DFT results

O-terminated diamond(110)–Cu3Se2 interface
functional: DFT-r2SCAN
interfacial energy σ: 2.11 J/m^2

crystalline W3MoN4/amorphous ZrO2 interface, interfacial oxygen 4.5 nm⁻²
functional: DFT-r2SCAN
remark: a learned potential made the glass
metal work function after separation from the dielectric: 5.930 eV

3C-SiC(100)–TiTe interface
functional: DFT-r2SCAN
interfacial energy σ: 1.77 J/m^2

Pm-3n W(100) on C2/c NdB3O6(10-1)
functional: r2SCAN+rVV10
remark: this method failed a lab check: work of separation
work of separation: 1.35 J/m^2

IrP3(100) on a tetragonal BaTiO3(100) substrate
functional: r2SCAN+rVV10 with HSE06 band edges
VBO (IrP3 − BaTiO3): 2.40 eV
CBO (IrP3 − BaTiO3): -0.19 eV

monolayer WS2 on PdTe2
functional: r2SCAN+rVV10
rigid work of separation: 0.280 J/m^2
interfacial spacing: 3.469 Å
contact work function: 4.794 eV
sheet-induced vacuum level shift: 0.003 eV

Nb3Ta/amorphous HfO2 interface
functional: DFT-r2SCAN
remark: a learned potential made the glass; this method failed a lab check: effective work function on HfO₂
EWF: 3.804 eV

F-43m AlSb(111)B on F-43m InP(111)A, fit 3
functional: DFT-HSE06
remark: not checked against measurements
VBO (AlSb − InP): 0.89 eV
CBO (AlSb − InP): 1.06 eV

Si(110)–ScSi interface, with segregated Ge
functional: r2SCAN with HSE06 band edges
remark: this method failed its lab check
n-type barrier height: 0.48 eV
p-type barrier height: 0.63 eV

NbCrN on ZnO(000-1)
functional: DFT-r2SCAN
interfacial energy σ: -2.17 J/m^2

AgGaTe2(101) grown on Ag2SiS3(001)
functional: r2SCAN+rVV10
work of separation: 0.39 J/m^2
minimum atom–atom distance between film and substrate: 2.54 Å
interfacial dipole shift: -0.40 eV

single-layer MoTe2 channel with an amorphous Mg0.8Nb0.2O1.11N0.12 dielectric
functional: dielectric-dependent PBE0
remark: a learned potential made the glass; this method failed its lab check
computed gate dielectric bandgap: 5.411 eV

Fdd2 Sr3P4(110) on I-42d CdSnP2(100)
functional: r2SCAN+rVV10
work of separation: 1.04 J/m^2
minimum atom–atom distance between film and substrate: 2.21 Å
interfacial dipole shift: -1.06 eV

AcOBr(001) grown on InGaSb2(001) [zincblende (100)]
functional: r2SCAN+rVV10
work of separation: 0.48 J/m^2
minimum atom–atom distance between film and substrate: 2.97 Å
interfacial dipole shift: -0.14 eV

BiInO3(110) on a Li3NbO4(100) substrate
functional: r2SCAN+rVV10 with HSE06 band edges
VBO (BiInO3 − Li3NbO4): 1.25 eV

Fe4N(111) contact on rhombohedral Al2O3(01-12)
functional: r2SCAN+rVV10 with HSE06 band edges
remark: this method failed a lab check: a barrier's change between two metals on one substrate
n-type barrier height: 3.73 eV
p-type barrier height: 4.47 eV